Simulation summary

Within LAK on r2SCAN geometries, an O atom (bonded to 1 In, 1 Ga and 2 Zn; to 1 In, 1 Ga and 1 Zn without the defect; 3.58 Å from the defect) at an O vacancy holding one H (charge -1; as H on metal; the missing O was bonded to 2 In, 1 Ga and 1 Zn; nearest metals Zn at 1.7 Å, Ga at 1.7 Å, In at 2.0 Å, In at 2.3 Å and Zn at 3.2 Å) in amorphous InGaZnO4 (cooled at 3 K/ps) (remark: such values missed their lab check; a learned potential made the glass; it may ionize in a larger cell; metals trap two of the electrons, and in HSE06 such forms are almost never as stable as charge +1) is found to have a quadrupole coupling C_Q of ¹⁷O of -1.96 MHz.

Within r2SCAN with semicore states, an O atom (bonded to 4 Zn at 1.90 to 2.02 Å) in amorphous ternary oxide containing gallium and zinc in a mole ratio of 1 to 5 (pristine, quenched model 1) (remark: such values missed their lab check; a learned potential made the glass) is found to have a quadrupole coupling C_Q of ¹⁷O of 1.58 MHz.